| formula | case | functional | result |
|---|---|---|---|
| initial complex of HfH2Cl2 with AlH3 on the gas-phase ligand-exchange pathway to HfH3Cl + AlH2Cl | total electron spin 0 | ωB97X-D3(BJ) | scissile Hf–Cl bond distance 2.34 Å; hafnium-chlorine bond order from Mayer analysis for the bond that the reaction breaks 1.14; scissile Al–H bond distance 1.70 Å; aluminum-hydrogen bond order from Mayer analysis for the bond that the reaction breaks 0.54; separation of the hafnium and hydrogen atoms between which the reaction forms a bond 2.04 Å; Mayer bond order of the Hf–H bond formed in the reaction 0.42 |
| intermediate complex in the ligand exchange HfCl4 + BBr3 → HfBrCl3 + BBr2Cl in the gas phase | singlet, with both the reactant and the product bonds | ωB97X-D3(BJ) | scissile Hf–Cl bond distance 2.69 Å; hafnium-chlorine bond order from Mayer analysis for the bond that the reaction breaks 0.42; scissile B–Br bond distance 2.05 Å; boron-bromine bond order from Mayer analysis for the bond that the reaction breaks 0.94; separation of the hafnium and bromine atoms between which the reaction forms a bond 2.79 Å; Mayer bond order of the Hf–Br bond formed in the reaction 0.46 |